Simulation summary

Calculations on the reaction 2 PbBr₂(s) = Pb₂Br₄(g) (chain structure, space group Pnma, 4 formula units per primitive cell) with PBE0-D4//rev-vdW-DF2 (remark: the same calculation in rev-vdW-DF2 missed its lab check on differences between like compounds) yield a static sublimation energy (no vibrations) of 244.3 kJ/mol and a sublimation enthalpy at 298 K of 239.5 kJ/mol.

With r²SCAN+rVV10//rev-vdW-DF2, we obtain for solid Mo2(C8H18N2)3 (C8H18N2 has SMILES CC(C)[N-]CC[N-]C(C)C) (molecular crystal, space group C2/c, 2 formula units per primitive cell) (remark: the same calculation in rev-vdW-DF2 missed its lab check on differences between like compounds) a static sublimation energy (no vibrations) of 152.6 kJ/mol and a sublimation enthalpy at 298 K (estimated as the static energy minus 2RT) of 147.6 kJ/mol.

With r²SCAN-D4//rev-vdW-DF2, we obtain for solid C12H32GeN4 (SMILES CC(C)[NH][Ge]([NH]C(C)C)([NH]C(C)C)[NH]C(C)C) (molecular crystal, space group C2, 1 formula unit per primitive cell, hypothetical packing copied from the Si analogue) (remark: the same calculation in rev-vdW-DF2 missed its lab check on differences between like compounds) a static sublimation energy (no vibrations) of 125.9 kJ/mol, a sublimation enthalpy at 298 K (estimated as the static energy minus 2RT) of 121.0 kJ/mol and a D4 dispersion part of the static sublimation energy of 70.7 kJ/mol.

With r²SCAN-D4//rev-vdW-DF2, we obtain for the sublimation 1/2 Rh2(C8H10F3N2)4(s) → RhC16F6H20N4(g) (C8H10F3N2 has SMILES CC(C)(C)c1cc(C(F)(F)F)[n-]n1) (molecular crystal, space group I41/a, 2 formula units per primitive cell, an ordered model of a disordered crystal) (remark: the same calculation in rev-vdW-DF2 missed its lab check on differences between like compounds) a static sublimation energy (no vibrations) of 345.6 kJ/mol and a sublimation enthalpy at 298 K (estimated as the static energy minus 2RT) of 340.7 kJ/mol.

With r²SCAN+rVV10//rev-vdW-DF2, we obtain for solid Al(C9H18NO)(C7H13N)H2 (C9H18NO has SMILES CC1(C)CCCC(C)(C)N1[O-], C7H13N has SMILES C1CN2CCC1CC2) (molecular crystal, space group P21/m, Z = 2 in the primitive cell) (remark: the same calculation in rev-vdW-DF2 missed its lab check on differences between like compounds) a static sublimation energy (no vibrations) of 132.6 kJ/mol and a sublimation enthalpy at 298 K (estimated as the static energy minus 2RT) of 127.7 kJ/mol.

With rev-vdW-DF2, we obtain for solid Zn(Et)2 (molecular crystal, space group I41md, Z = 2 in the primitive cell) (remark: this method missed its lab check on differences between like compounds; this functional's sublimation energies depend on the pseudopotentials) a static sublimation energy (no vibrations) of 65.7 kJ/mol, a sublimation enthalpy at 298 K of 61.4 kJ/mol, an energy to separate the crystal into unrelaxed molecules of 66.4 kJ/mol and an energy change of a free molecule on relaxing from its shape in the crystal of -0.7 kJ/mol.

With r²SCAN-D4//rev-vdW-DF2, we obtain for solid Fe(C5Me5)2 (molecular crystal, space group Cmce, 2 formula units per primitive cell) (remark: the same calculation in rev-vdW-DF2 missed its lab check on differences between like compounds) a static sublimation energy (no vibrations) of 100.4 kJ/mol, a sublimation enthalpy at 298 K of 96.5 kJ/mol and a D4 dispersion part of the static sublimation energy of 70.4 kJ/mol.

With r²SCAN-D4//rev-vdW-DF2, we obtain for the solid phase of SiCl₄ (molecular crystal, space group P21/c, Z = 4 in the primitive cell, hypothetical structure based on the Ge analogue) (remark: the same calculation in rev-vdW-DF2 missed its lab check on differences between like compounds) a static sublimation energy (no vibrations) of 44.1 kJ/mol, a sublimation enthalpy at 298 K of 39.1 kJ/mol and a D4 dispersion part of the static sublimation energy of 30.6 kJ/mol.